Se on the Cl site (SeCl) in SiS2-type beryllium chloride (1 out of 20) was studied in HSE06@PBE, where its calculated maximum bandgap in the neighbourhood of the Fermi energy equals 4.370 eV, its calculated highest occupied to lowest unoccupied eigenvalue gap equals 2.296 eV, its total spin magnetic moment of the cell equals 1 μB and its largest single-site spin moment (m$_{max}$) equals 0.370 μB.

Within LDA, Sc$_{3}$BiO$_{4}$Se$_{2}$ (Amm2, no. 38) is found to have a conduction-band effective mass of 0.77 m_0.

A (110)-oriented surface of NaCl-type lanthanum monotelluride (6.8-Å-thick slab) was studied in SevenNet-l3i5 (machine-learned potential), where its surface formation energy equals 0.57 J/m^2.

A neutral H interstitial defect (H$_\text{i}$) in 2H-silicon carbide (P6$_{3}$mc, no. 186) (carbon-rich, 48 atoms/cell) was studied in r2SCAN, where its defect formation energy equals 3.22 eV.